Relaxed structures from a DFT study of interstitial H near the interface of amorphous SiO2 on β-Ga2O3(010)

They can include metastable forms and reference structures, such as a clean host or a free molecule. Learned potentials proposed many of the starting structures, and made any amorphous part.

A periodic cell (Ga64HO176Si40, charge -1), relaxed in r2SCAN:
281
Lattice="12.2476 0 0 -2.7362 11.2917 0 0 0 24.9266" pbc="T T T"
O 1.22 3.036 0.211
O 8.814 5.131 0.386
O 9.959 2.728 0.483
Ga 9.802 6.76 0.467
Ga 0.219 4.513 0.565
Ga 6.757 5.043 0.55
O 7.626 10.485 0.568
Ga 4.097 0.821 0.706
O 5.221 4.205 0.785
O 4.605 7.037 0.784
O 8.422 8.075 0.775
O 3.989 9.632 0.791
O 6.1 1.355 0.85
O 1.122 6.073 0.882
O 0.331 8.705 0.852
Ga 5.583 10.381 0.981
O 2.201 0.613 1.063
Ga -2.19 11.204 1.078
Ga 2.882 6.407 1.19
O -1.513 6.817 2.063
O -0.73 4.148 2.176
Ga 0.391 7.467 2.177
Ga 2.923 9.559 2.223
O -2.253 9.775 2.228
O -0.029 1.2 2.335
Ga 4.439 3.827 2.31
O 6.938 5.889 2.291
Ga 7.096 1.542 2.416
Ga 1.858 1.811 2.443
O 3.761 2.121 2.398
O 7.82 3.242 2.391
Ga 9.742 3.429 2.398
Ga 5.661 7.194 2.392
O 2.4 7.742 2.45
O 6.318 8.929 2.371
O 1.753 10.931 2.368
O 8.363 0.199 2.511
O 3.15 5.151 2.508
Ga 8.243 9.075 2.483
Ga 0.266 4.332 3.739
Ga 9.861 6.585 3.702
Ga -1.083 9.958 3.718
Ga 11.203 0.907 3.806
O 9.992 2.279 3.842
O 1.519 3 3.843
Ga 7.221 4.584 3.775
O 9.235 4.836 3.756
O 0.858 6.083 3.837
O 0.042 8.531 3.765
O 3.944 9.658 3.839
O 2.252 0.428 3.902
Ga 4.272 0.706 3.883
O 6.098 1.316 3.925
O 5.394 4.008 3.899
O 4.706 6.951 3.919
O 8.572 7.889 3.864
Ga 5.767 10.223 3.943
O 7.808 10.448 3.876
Ga 2.853 6.346 3.996
O -0.712 4.074 5.283
O 6.995 5.732 5.349
O -1.473 6.761 5.295
Ga 0.355 7.381 5.334
O -2.067 9.728 5.296
O 8.325 0.098 5.448
O -0.069 1.119 5.356
Ga 7.112 1.473 5.442
Ga 1.765 1.733 5.35
O 3.749 2.009 5.392
O 7.728 3.223 5.352
Ga 9.7 3.476 5.353
Ga 4.376 3.773 5.431
Ga 5.754 7.078 5.436
O 2.34 7.652 5.398
O 6.323 8.865 5.378
Ga 8.338 9.128 5.376
Ga 2.947 9.422 5.354
O 1.707 10.77 5.407
O 3.128 5.131 5.453
O 9.936 2.232 6.816
O 1.532 2.906 6.835
Ga 0.311 4.267 6.797
O 9.204 4.759 6.812
Ga 9.755 6.534 6.821
O 8.548 7.915 6.832
Ga -1.071 9.902 6.842
O 2.267 0.386 6.896
Ga 4.242 0.651 6.939
Ga 11.171 0.892 6.869
O 6.063 1.227 6.933
Ga 7.196 4.521 6.868
O 0.88 6.027 6.882
O 0.114 8.511 6.89
O 3.932 9.589 6.907
Ga 5.783 10.157 6.91
O 7.815 10.427 6.874
O 5.35 3.948 6.989
Ga 2.896 6.291 6.976
O 4.756 6.884 6.964
Ga 1.769 1.702 8.31
O 7.708 3.128 8.329
Ga 9.713 3.375 8.317
O -0.703 3.993 8.299
Ga 8.309 9.114 8.333
O 8.288 0.088 8.408
O -0.046 1.03 8.385
O 7.078 5.722 8.384
O -1.517 6.676 8.379
Ga 0.332 7.271 8.417
O 2.327 7.615 8.412
O 6.299 8.855 8.392
Ga 2.919 9.382 8.438
O -2.087 9.664 8.366
Ga 7.021 1.412 8.488
O 3.741 2.003 8.476
O 3.12 5.103 8.474
Ga 5.796 7.04 8.507
O 1.691 10.75 8.495
Ga 4.411 3.791 8.626
O 9.295 4.617 9.746
O 10.044 2.143 9.825
O 1.416 2.814 9.804
Ga 0.253 4.222 9.831
O 8.487 7.845 9.754
O 2.225 0.242 9.948
Ga 11.224 0.794 9.929
Ga 7.333 4.42 9.882
O 0.866 5.942 9.912
Ga 9.694 6.438 9.883
Ga -1.112 9.752 9.923
Ga 5.77 10.189 9.853
O 7.782 10.401 9.861
Ga 4.182 0.665 10.036
O 5.993 1.24 10.014
Ga 2.865 6.328 9.973
O 4.759 6.93 10.003
O -0.096 8.269 9.999
O 3.923 9.649 9.951
O 5.49 4.159 10.087
O 7.831 3.157 11.231
Ga 1.732 1.697 11.268
Ga 9.702 3.245 11.303
O 2.349 7.618 11.308
Ga 8.093 8.807 11.292
O 3.572 1.93 11.409
O -0.678 3.871 11.413
O 3.452 5.12 11.357
Ga 5.275 5.805 11.394
O 7.21 5.78 11.388
O 9.872 9.642 11.364
O 8.142 0.186 11.471
O 6.265 9.203 11.497
Ga 3.048 9.265 11.549
O 0.004 0.893 11.57
Ga 6.959 1.616 11.565
Ga 0.55 7.227 11.633
O 9.835 6.231 11.69
O 1.59 10.488 11.691
Ga 3.423 3.567 12.206
O 1.604 3.221 12.541
Si 8.396 6.304 12.475
Si -2.29 10.84 12.455
Si 5.535 10.239 12.568
O 0.553 5.751 12.741
O -0.064 8.62 12.654
Si 0.261 4.198 12.769
O 8.114 7.837 12.828
O -0.739 11.184 12.781
O 9.783 2.368 12.895
Si 0.523 10.075 12.901
O 5.88 1.616 12.988
O 4.109 9.652 12.958
O 5.068 6.318 13.152
O 4.561 3.814 13.735
O 9.033 10.506 13.684
O 8.493 5.355 13.768
O 6.432 10.71 13.796
O -0.435 3.55 14.065
Si 5.703 2.611 14.205
Si 10.489 2.634 14.307
Si 4.493 5.465 14.362
O 1.055 10.171 14.411
O 7.05 3.365 14.573
Si 7.785 10.942 14.644
O 2.941 5.588 14.808
O 10.785 1.194 15.008
Si 8.258 4.346 15.004
O 9.551 3.461 15.32
O 1.298 7.663 15.416
O 5.061 1.866 15.453
O 5.476 5.494 15.615
Si 1.219 9.257 15.749
O 7.723 9.976 15.913
Si 2.265 6.482 16.035
O 5.151 9.428 16.327
O 7.905 5.114 16.365
O 2.6 9.749 16.427
O 3.582 7.321 16.529
O 6.949 7.509 16.506
Si 6.577 5.965 16.709
Si 6.663 9.074 16.743
O 0.038 9.546 16.817
Si 4.664 1.994 17.005
Si 3.807 8.853 17.013
O 3.168 1.422 17.136
O 1.478 5.566 17.094
O 4.74 3.541 17.484
O 5.648 1.125 17.95
O 6.106 5.608 18.214
O 6.751 9.391 18.301
Si 0.006 9.498 18.449
O 0.964 1.609 18.504
O 8.113 1.657 18.508
O 10.658 1.764 18.452
Si 2.514 1.227 18.607
O -0.339 4.731 18.621
O 3.854 8.838 18.634
O 8.996 10.678 18.694
Si 5.393 4.274 18.798
Si 1.183 5.564 18.807
O -1.277 8.633 18.865
O 2.625 6.528 18.97
Si 11.89 0.952 19.086
Si 6.627 1.623 19.14
O 1.338 8.876 19.064
O -0.104 10.986 19.067
Si 9.379 2.349 19.237
O 9.487 3.945 19.32
Si 2.669 8.032 19.445
Si 7.863 9.735 19.387
O 6.373 3.186 19.494
H 0.439 6.633 19.546
O 3.27 2.208 19.632
Si 10.75 4.913 19.695
O 1.759 4.351 19.844
O 10.066 6.363 19.806
O 8.54 8.377 19.89
O 4.341 4.612 19.952
Si 10.086 7.933 20.002
O 6.442 0.667 20.426
Si 3.091 3.662 20.375
O 7.136 10.496 20.608
O 11.77 0.982 20.72
O 9.325 1.809 20.772
O 2.844 8.046 21.041
O -0.954 4.653 21.241
Si 10.276 0.616 21.309
O -1.652 8.432 21.461
Si 5.815 0.389 21.893
O 4.269 0.839 21.921
O 3.231 3.312 21.965
O 3.391 10.167 22.357
Si 2.982 8.612 22.518
Si 11.137 4.116 22.719
Si 3.454 1.928 22.832
O 10.087 0.446 22.857
O -0.242 2.766 22.91
O 6.576 1.343 22.965
O 9.545 3.751 22.957
Si -1.904 8.628 23.023
O 1.939 1.346 23.056
O 4.163 7.686 23.207
O 8.84 9.287 23.343
O 1.64 8.385 23.404
O -0.778 9.604 23.639
O 10.311 7.215 23.77
Si 0.791 2.035 23.908
O -0.805 4.964 24.076
O 6.444 6.245 24.094
Si 5.346 7.397 24.228
O 4.082 2.144 24.28
O 6.248 8.797 24.306
Si 0.696 9.355 24.357
Ga 10.21 0.966 24.536
Si 7.011 1.617 24.451
O 7.51 3.202 24.477
Si 9.051 3.741 24.467
O 1.519 10.7 24.493
O -0.143 0.824 24.561
Si 7.828 9.109 24.558
O 8.331 0.693 24.816

A periodic cell (Ga64HO176Si40, charge -1), relaxed in r2SCAN:
281
Lattice="12.2476 0 0 -2.7362 11.2917 0 0 0 24.9266" pbc="T T T"
O 1.25 3.074 0.193
O 8.81 5.146 0.395
Ga 9.837 6.756 0.444
O 9.968 2.738 0.476
Ga 0.255 4.532 0.611
Ga 6.775 5.081 0.582
O 7.644 10.509 0.581
Ga 4.114 0.931 0.673
O 6.114 1.379 0.831
O 5.268 4.193 0.808
O 8.443 8.077 0.788
O 3.989 9.626 0.804
O 1.153 6.101 0.9
O 4.644 7.035 0.863
O 2.231 0.656 1.047
O 0.532 8.786 0.969
Ga 5.58 10.384 0.985
Ga -2.142 11.207 1.039
Ga 2.912 6.421 1.233
O -1.479 6.83 2.047
O -0.704 4.143 2.2
Ga 0.427 7.464 2.215
Ga 2.902 9.56 2.225
O -2.215 9.786 2.216
O 0.007 1.19 2.331
Ga 4.466 3.845 2.332
O 6.965 5.899 2.328
Ga 7.098 1.55 2.411
O 3.783 2.142 2.377
O 7.84 3.244 2.394
Ga 9.761 3.423 2.403
O 6.345 8.943 2.386
O 1.786 10.968 2.372
O 8.366 0.208 2.506
Ga 1.882 1.802 2.465
O 3.163 5.144 2.533
Ga 5.697 7.21 2.454
O 2.443 7.728 2.517
Ga 8.278 9.093 2.49
Ga 9.888 6.585 3.69
Ga -1.062 9.958 3.723
Ga 11.237 0.907 3.802
O 10.019 2.273 3.845
Ga 0.288 4.324 3.766
Ga 7.249 4.58 3.793
O 9.263 4.835 3.757
O 0.059 8.527 3.792
O 3.96 9.658 3.838
O 2.277 0.426 3.906
Ga 4.299 0.699 3.895
O 6.116 1.33 3.931
O 1.542 2.993 3.863
O 5.418 4.013 3.921
O 0.873 6.077 3.854
O 8.605 7.895 3.86
Ga 5.782 10.227 3.938
O 7.832 10.452 3.879
Ga 2.877 6.345 4.025
O 4.733 6.941 3.965
O -0.69 4.061 5.305
O -1.456 6.75 5.293
O -2.047 9.726 5.303
O 8.344 0.09 5.449
O -0.047 1.113 5.362
Ga 7.134 1.467 5.444
Ga 1.787 1.723 5.367
O 3.768 2 5.397
O 7.753 3.215 5.356
Ga 9.725 3.463 5.363
Ga 4.395 3.765 5.447
O 7.027 5.726 5.372
Ga 0.371 7.371 5.353
O 2.356 7.643 5.425
O 6.346 8.858 5.382
Ga 8.359 9.123 5.379
Ga 2.969 9.411 5.353
O 1.727 10.759 5.414
O 3.141 5.118 5.473
Ga 5.786 7.07 5.473
O 9.955 2.215 6.823
Ga 0.333 4.251 6.82
O 9.226 4.741 6.822
Ga 9.768 6.518 6.814
O 8.564 7.902 6.829
O 2.284 0.372 6.903
Ga 4.259 0.634 6.949
Ga 11.192 0.877 6.874
O 6.08 1.215 6.93
O 1.553 2.89 6.855
Ga 7.219 4.505 6.881
O 0.896 6.011 6.897
O 0.128 8.497 6.905
O 3.951 9.572 6.909
Ga -1.056 9.889 6.856
Ga 5.801 10.142 6.908
O 7.833 10.414 6.878
O 5.37 3.933 7.005
Ga 2.913 6.275 6.997
O 4.774 6.865 6.988
Ga 1.785 1.68 8.328
O 7.731 3.108 8.333
Ga 9.736 3.352 8.327
O -0.682 3.968 8.316
Ga 8.323 9.095 8.334
O 8.303 0.068 8.407
O -0.03 1.006 8.395
O 7.101 5.704 8.397
O -1.502 6.654 8.372
Ga 0.343 7.25 8.427
O 2.34 7.591 8.43
O 6.313 8.834 8.393
Ga 2.931 9.359 8.435
O -2.074 9.643 8.377
Ga 7.037 1.393 8.484
O 3.754 1.981 8.489
O 3.134 5.079 8.491
Ga 5.816 7.02 8.529
O 1.702 10.727 8.495
Ga 4.427 3.767 8.639
O 8.499 7.822 9.749
O 10.065 2.112 9.83
O 1.421 2.777 9.831
O 9.323 4.594 9.756
Ga 5.78 10.164 9.847
Ga 11.245 0.762 9.942
Ga 0.265 4.19 9.855
Ga 7.367 4.399 9.888
O 0.874 5.911 9.933
Ga 9.713 6.42 9.876
O 3.932 9.618 9.949
Ga -1.112 9.718 9.947
O 7.795 10.374 9.863
O 2.227 0.207 9.957
Ga 4.192 0.622 10.05
O 6.002 1.214 10.002
Ga 2.876 6.298 9.992
O 4.775 6.898 10.02
O -0.093 8.236 10.006
O 5.519 4.135 10.095
O 7.854 3.125 11.226
Ga 1.733 1.643 11.288
Ga 9.719 3.199 11.314
O 2.353 7.579 11.328
Ga 8.097 8.781 11.286
O 3.572 1.885 11.418
O -0.675 3.834 11.434
O 3.465 5.075 11.361
Ga 5.304 5.747 11.384
O 7.251 5.749 11.395
O 9.867 9.614 11.39
O 8.159 0.154 11.456
Ga 6.979 1.585 11.542
Ga 3.051 9.23 11.544
O 6.269 9.168 11.486
O 0.002 0.852 11.604
Ga 0.548 7.181 11.647
O 9.874 6.246 11.681
O 1.584 10.451 11.66
Ga 3.415 3.521 12.208
Si 8.436 6.295 12.473
Si -2.295 10.798 12.5
O 1.602 3.175 12.563
O -0.077 8.588 12.639
Si 5.54 10.206 12.553
Si 0.262 4.153 12.793
O 0.556 5.705 12.764
O 8.121 7.821 12.827
O -0.736 11.14 12.803
O 5.886 1.589 12.946
O 9.784 2.321 12.907
O 4.114 9.624 12.947
Si 0.536 10.032 12.891
O 5.112 6.24 13.143
O 9.033 10.472 13.742
O 4.531 3.745 13.756
O 8.579 5.365 13.777
O 6.431 10.678 13.784
O -0.44 3.502 14.088
Si 5.736 2.577 14.17
Si 10.478 2.587 14.325
Si 4.487 5.404 14.336
O 1.148 10.098 14.362
O 7.059 3.406 14.454
O 2.932 5.594 14.743
Si 7.755 10.896 14.679
O 10.753 1.152 15.043
Si 8.267 4.338 14.978
O 9.535 3.425 15.328
O 5.226 1.78 15.44
O 1.252 7.605 15.385
O 5.422 5.44 15.619
Si 1.117 9.217 15.749
Si 2.23 6.442 15.974
O 7.589 9.95 15.955
O 7.867 5.072 16.348
O 6.885 7.463 16.449
O 5.037 9.345 16.509
O 2.488 9.647 16.516
Si 6.536 5.922 16.686
O 3.491 7.21 16.655
O -0.111 9.657 16.675
Si 6.581 9.002 16.802
O 3.277 1.313 17.028
Si 4.763 1.902 16.974
O 1.547 5.384 17.018
Si 3.669 8.755 17.139
O 4.786 3.467 17.407
H 0.586 7.904 17.833
O 5.789 1.125 17.957
O 6.057 5.581 18.195
O 0.975 1.553 18.288
Si 2.503 1.044 18.434
Si 0.024 9.223 18.363
O 6.75 9.184 18.378
O 10.745 2.093 18.459
O 8.746 10.832 18.505
O 8.177 1.919 18.605
Si 1.197 5.395 18.629
Si 5.313 4.247 18.738
O -0.408 5.49 18.827
O 3.624 8.701 18.753
O -1.429 8.624 18.884
O -0.225 10.831 18.862
Si 11.874 1.046 18.957
Si 6.679 1.7 19.184
O 2.046 6.596 19.236
Si 9.463 2.631 19.275
O 9.554 4.238 19.335
Si 7.748 9.904 19.392
O 3.232 2.047 19.501
O 1.613 4.092 19.537
O 6.24 3.216 19.576
O 1.169 9.101 19.641
O 4.104 4.592 19.731
Si 2.406 8.098 19.674
Si 10.666 5.271 19.91
Si 2.981 3.497 20.184
O 9.859 6.605 20.247
Si 10.033 8.203 20.187
O 8.531 8.783 20.221
O 6.529 0.705 20.444
O 6.922 10.817 20.441
O 11.807 0.995 20.605
O 9.489 2.129 20.819
Si 10.298 0.792 21.247
O 2.917 7.874 21.182
O -0.885 4.811 21.323
O -1.518 8.718 21.567
O 3.124 3.257 21.79
Si 5.819 0.386 21.868
O 4.28 0.857 21.868
O 3.362 10.15 22.305
Si 2.954 8.612 22.586
O 10.142 0.548 22.792
Si 3.43 1.938 22.753
Si 11.162 4.203 22.781
O -0.209 2.851 22.904
O 6.572 1.317 22.965
O 1.926 1.351 23.041
O 9.57 3.846 22.973
Si -1.878 8.749 23.117
O 4.107 7.726 23.363
O 1.569 8.46 23.422
O 8.835 9.343 23.381
O 10.336 7.28 23.758
Si 0.803 2.075 23.901
O -0.836 9.695 23.917
O 6.442 6.277 24.124
O 4.072 2.22 24.188
O -0.808 5.02 24.16
Si 5.346 7.425 24.3
O 6.251 8.824 24.347
Si 7.034 1.616 24.434
O 7.531 3.195 24.445
Si 0.726 9.442 24.446
Ga 10.222 0.965 24.509
Si 9.056 3.757 24.474
O 1.553 10.79 24.486
O -0.134 0.87 24.559
Si 7.836 9.122 24.595
O 8.348 0.679 24.791

A periodic cell (Ga64HO176Si40, charge +1), relaxed in r2SCAN:
281
Lattice="12.2476 0 0 -2.7362 11.2917 0 0 0 24.9266" pbc="T T T"
O 1.231 3.13 0.109
O 9.944 2.735 0.445
O 8.756 5.15 0.354
Ga 9.809 6.733 0.472
O 7.648 10.522 0.521
Ga 0.234 4.551 0.62
Ga 6.733 5.117 0.556
Ga 4.112 0.944 0.695
O 6.114 1.367 0.834
O 5.249 4.195 0.781
O 4.61 7.051 0.815
O 8.427 8.077 0.763
O 3.975 9.63 0.786
O 1.132 6.121 0.887
O 2.211 0.689 1.015
O 0.535 8.805 1.004
Ga 5.568 10.387 0.993
Ga -2.168 11.244 1.011
Ga 2.893 6.415 1.234
O -1.492 6.821 2.054
O -0.712 4.131 2.195
Ga 0.422 7.457 2.236
Ga 2.905 9.555 2.23
O -2.228 9.804 2.187
O -0.006 1.205 2.313
Ga 4.464 3.844 2.316
O 6.941 5.913 2.299
O 6.344 8.952 2.346
Ga 7.094 1.554 2.421
O 3.785 2.137 2.362
O 7.836 3.244 2.376
Ga 9.754 3.413 2.409
Ga 5.675 7.226 2.43
O 1.787 10.967 2.362
O 8.366 0.212 2.499
Ga 1.887 1.78 2.483
O 3.153 5.135 2.521
O 2.441 7.724 2.518
Ga 8.28 9.089 2.491
O 9.253 4.828 3.746
Ga 9.887 6.573 3.71
Ga -1.081 9.944 3.713
Ga 11.235 0.898 3.795
O 10.012 2.26 3.842
Ga 0.284 4.309 3.767
Ga 7.246 4.582 3.78
O 0.866 6.065 3.846
O 0.04 8.512 3.799
O 3.968 9.65 3.833
O 2.276 0.408 3.894
Ga 4.307 0.677 3.902
O 6.119 1.316 3.937
O 1.542 2.981 3.863
O 5.419 4.003 3.901
O 4.729 6.936 3.947
O 8.606 7.888 3.854
Ga 5.788 10.229 3.943
O 7.827 10.444 3.87
Ga 2.875 6.331 4.024
O -0.695 4.042 5.303
O -1.457 6.729 5.309
O -2.053 9.71 5.301
O -0.046 1.094 5.354
Ga 1.787 1.705 5.365
O 3.771 1.977 5.386
O 7.755 3.199 5.353
Ga 9.723 3.438 5.37
Ga 4.399 3.745 5.431
O 7.028 5.71 5.362
Ga 0.368 7.355 5.365
O 2.355 7.624 5.424
O 6.351 8.84 5.373
Ga 8.358 9.098 5.391
Ga 2.984 9.387 5.356
O 1.734 10.731 5.406
O 8.348 0.073 5.459
Ga 7.138 1.451 5.454
O 3.146 5.099 5.462
Ga 5.784 7.052 5.46
O 9.959 2.183 6.823
O 1.556 2.873 6.849
Ga 0.328 4.23 6.819
O 9.229 4.713 6.831
Ga 9.777 6.489 6.84
O 8.57 7.872 6.84
O 2.29 0.347 6.898
Ga 4.267 0.6 6.938
Ga 11.197 0.846 6.871
O 6.085 1.184 6.937
Ga 7.225 4.482 6.876
O 0.896 5.988 6.901
O 0.124 8.472 6.92
O 3.961 9.544 6.915
Ga -1.059 9.864 6.855
Ga 5.812 10.116 6.916
O 7.839 10.383 6.887
O 5.377 3.906 6.988
Ga 2.915 6.25 6.992
O 4.779 6.839 6.98
Ga 1.784 1.661 8.308
O 7.734 3.067 8.34
Ga 9.739 3.31 8.332
O -0.678 3.93 8.32
O 8.314 0.025 8.426
O -0.02 0.973 8.394
O 7.1 5.659 8.405
O -1.497 6.617 8.405
Ga 0.346 7.221 8.442
O 2.343 7.561 8.434
O 6.327 8.797 8.404
Ga 8.333 9.052 8.352
Ga 2.947 9.326 8.446
O -2.066 9.609 8.384
Ga 7.051 1.35 8.49
O 3.762 1.952 8.48
O 3.138 5.048 8.482
Ga 5.824 6.984 8.519
O 1.715 10.696 8.49
Ga 4.438 3.744 8.619
O 10.074 2.066 9.838
O 1.45 2.744 9.825
O 9.32 4.539 9.769
O 8.513 7.769 9.773
Ga 11.256 0.717 9.942
Ga 0.277 4.147 9.852
Ga 7.358 4.339 9.893
O 0.881 5.87 9.947
Ga 9.716 6.361 9.912
Ga -1.089 9.676 9.94
Ga 5.793 10.114 9.864
O 7.812 10.326 9.887
O 2.258 0.16 9.971
Ga 4.201 0.628 9.996
O 6.018 1.169 10.014
Ga 2.885 6.267 9.979
O 4.779 6.866 10.01
O -0.068 8.199 10.04
O 3.937 9.582 9.971
O 5.509 4.085 10.096
Ga 1.758 1.601 11.269
O 7.852 3.077 11.255
Ga 9.726 3.163 11.313
O 2.377 7.521 11.339
Ga 8.117 8.725 11.31
O 3.604 1.821 11.42
O -0.647 3.777 11.439
O 3.473 5.048 11.366
Ga 5.298 5.73 11.38
O 7.224 5.694 11.411
O 9.905 9.543 11.395
O 8.165 0.094 11.491
O 6.289 9.116 11.51
O 0.049 0.794 11.6
Ga 6.989 1.524 11.559
Ga 3.061 9.176 11.566
O 9.844 6.124 11.726
Ga 0.58 7.112 11.656
O 1.603 10.359 11.782
Ga 3.454 3.473 12.158
Si 8.403 6.218 12.5
Si -2.26 10.737 12.489
O 1.649 3.118 12.556
Si 5.547 10.14 12.577
O -0.03 8.46 12.745
Si 0.302 4.085 12.787
O 0.595 5.638 12.792
O 9.816 2.263 12.901
O 8.131 7.754 12.851
O -0.714 11.038 12.87
O 5.905 1.491 12.985
O 4.13 9.541 12.981
Si 0.54 9.926 12.961
O 5.073 6.241 13.147
O 4.597 3.711 13.72
O 9.034 10.411 13.706
O 8.463 5.283 13.818
O 6.418 10.607 13.833
O -0.38 3.414 14.088
Si 5.726 2.494 14.185
Si 10.524 2.518 14.309
Si 4.536 5.343 14.325
O 1.068 9.998 14.505
O 7.076 3.222 14.591
Si 7.78 10.834 14.655
O 2.987 5.473 14.839
Si 8.279 4.215 15.006
O 10.779 1.083 15.05
O 9.599 3.373 15.317
O 5.057 1.76 15.441
O 5.507 5.394 15.59
O 1.298 7.483 15.573
Si 1.283 9.098 15.813
O 7.705 9.852 15.926
Si 2.312 6.299 16.066
O 7.912 4.911 16.417
O 7.067 7.341 16.461
O 2.667 9.531 16.521
O 5.193 9.179 16.551
Si 6.614 5.822 16.679
O 3.567 7.065 16.768
Si 6.758 8.877 16.784
Si 4.642 1.935 16.972
O 0.155 9.426 16.971
O 3.153 1.315 17.109
O 1.554 5.303 17.139
Si 3.828 8.618 17.166
O 4.633 3.498 17.412
O 5.631 1.149 17.983
O 0.791 1.869 18.18
O 6.053 5.545 18.18
O 8.587 11.136 18.277
O 10.542 2.386 18.372
O 6.988 9.075 18.366
Si 2.276 1.342 18.458
Si 0.102 9.733 18.538
O 7.972 2.11 18.559
Si 5.188 4.296 18.726
Si 1.063 5.534 18.683
H -0.787 7.597 18.686
Si 11.67 1.333 18.815
O -0.575 5.676 18.833
O 3.754 8.63 18.794
O 1.59 7.031 18.982
O -1.011 8.492 19.046
O -0.605 11.089 18.973
Si 6.522 1.753 19.199
Si 9.252 2.797 19.251
Si 7.797 10.111 19.258
O 9.347 4.407 19.409
O 1.404 9.521 19.434
O 2.986 2.29 19.537
O 5.978 3.22 19.646
Si 2.422 8.252 19.631
O 3.973 4.785 19.666
O 1.496 4.441 19.8
Si 10.505 5.376 19.957
O 8.892 9.278 20.098
O 9.737 6.786 20.182
Si 2.894 3.731 20.293
Si 10.098 8.32 20.34
O 6.886 10.9 20.324
O 6.483 0.719 20.424
O 11.668 1.197 20.45
O 9.313 2.197 20.752
Si 10.197 0.902 21.166
O 2.67 7.864 21.152
O -1.021 4.968 21.345
O -1.39 8.727 21.671
O 4.238 0.956 21.806
O 3.165 3.411 21.848
Si 5.756 0.408 21.852
O 3.234 10.132 22.178
Si 2.868 8.613 22.578
O 10.132 0.63 22.705
Si 3.421 2.018 22.76
O -0.219 2.931 22.809
Si 11.109 4.256 22.793
O 6.539 1.259 22.969
O 1.902 1.443 22.954
O 9.533 3.858 22.957
Si -1.866 8.778 23.226
O 4.081 7.755 23.268
O 8.822 9.321 23.344
O 1.506 8.475 23.439
Si 0.767 2.135 23.838
O 10.366 7.301 23.808
O -0.862 9.764 23.999
O 6.385 6.28 24.064
O 4.069 2.231 24.189
O -0.858 5.038 24.178
Si 5.304 7.44 24.255
O 6.233 8.825 24.296
Si 7.019 1.591 24.431
O 7.502 3.166 24.401
O -0.151 0.915 24.497
Ga 10.201 0.966 24.462
Si 9.012 3.745 24.463
Si 0.718 9.478 24.5
O 1.554 10.817 24.47
Si 7.813 9.116 24.576
O 8.341 0.653 24.751
